First-principles data

At the r²SCAN+D3(BJ) level, RaPdO3 in P63mc shows a mean electronic relative permittivity of 5.279 and a long-wavelength refractive index (mean over directions) of 2.298.

At the LDA level, As1 Cs1 Zn1 in P4/nmm, tetragonal shows a volume of 26 Å³/atom.

At the PBEsol level, Ba3 H4 N4 Sr1 in Imm2, orthorhombic shows a longitudinal speed of sound in a polycrystal of 3.668 km/s, a transverse speed of sound in a polycrystal of 1.811 km/s and an elastic Debye temperature of 235.8 K.

At the mBEEF level, antiperovskite Ti$_3$AlC (biaxial ε$_∥$ = -1.2%, (001) plane) shows a volume of 14 Å³/atom.